First-principles data

[r2SCAN meta-GGA] Hf2AlN MAX phase (P63/mmc), neutral Al vacancy: change in net spin moment caused by a single vacancy = 0.00 μ_B
[r2SCAN meta-GGA] Sr2MgH6 (P-3m1), (11-21) surface: surface energy σ = 0.57 J/m^2
[the study of adsorption in HSE06+D4 (starting from r²SCAN's structures)] α-Zr (P63/mmc), (0001) surface: adsorption energy E_ads of CO calculated using HSE06 with the D4 dispersion correction = -3.824 eV
[HSE06 hybrid DFT] Ti3Sn7O20 (Cmmm): atomic volume = 11.5 A^3/atom
[r2SCAN meta-GGA] ScHf5N6 (C2/m): density ρ = 12.28 g/cm^3, decomposition energy (negative if stable) = 13 meV per atom, atomisation energy per atom = 7.40 eV atom⁻¹, N(EF) = 0.28 per eV per atom
[r²SCAN+U, scaled to measurement] Mg5O(OH)8 (P-3m1): r²SCAN+U emission energy Eem of Mn²⁺ = 1.66 eV
[r2SCAN meta-GGA] Fe3Ir2 (C2/m): enthalpy of formation = -0.09 eV atom⁻¹
[r2SCAN meta-GGA] Mg3Au2Sn (P-3m1): G-modulus = 14 GPa, E-modulus = 39 GPa
[r2SCAN meta-GGA] Pd6Au5As (P4mm): enthalpy of formation = -0.12 eV atom⁻¹
[r²SCAN+rVV10] SrGeO3(001) surface (P2_1/c) (remark: about 0.4 eV more on a face of like energy): EA (semi-local DFT) = 2.84 eV, E_vac − E_VBM (semilocal DFT) = 6.86 eV
[r2SCAN meta-GGA] Cu3Ga (Pmmn): B0 = 150 GPa
[r2SCAN meta-GGA] FeCo6Si3 (P2_1/m): largest local moment = 3.14 μ_B, saturation magnetization = 1.10 T, absolute spin polarisation at the Fermi level = 49 %, magnetic energy difference ΔE = E_other − EFM (lowest-energy other order) = 38 meV per magnetic atom